Calculations on a C atom (in C14H17Ru; bonded to 3 H and C) of the adsorbed product of the step Ru(EtCp)2 → C14H17Ru* + H* (Ru(EtCp)2 dissociates at a C-H bond of an ethyl's CH3) on 0.25 ML O(hcp)/Ru(0001)-(2×2) (adsorbed at an areal density of 0.99/nm²) with r2SCAN+rVV10 (remark: the product may have lower forms) yield a shortest C–H bond of 1.09 angstrom, a d_max(C–H) of 1.10 angstrom, a bond length d(C-C) of 1.52 angstrom and a Δz above the uppermost heavy atom of the adsorbate-free surface of 2.4 angstrom.

Calculations on a C atom (in C11H24N3Zr; bonded to 3 H and N; C-N 1.44 Å; one of 2 alike) of reacted ZrCp(NMe2)3 (turned into C11H24N3Zr (with H from the slab, on O)) on amorphous SiO₂ surface at a coverage of 4.1 OH per nm² (adsorbed at an areal density of 0.69/nm²) with r2SCAN+rVV10 (remark: one small patch, and a learned potential made the glass; the surface is metastable, as it has a lower form; other products may be lower) yield a shortest C–H bond of 1.09 angstrom, a d_max(C–H) of 1.10 angstrom and a Δz above the uppermost heavy atom of the adsorbate-free surface of 2.8 angstrom.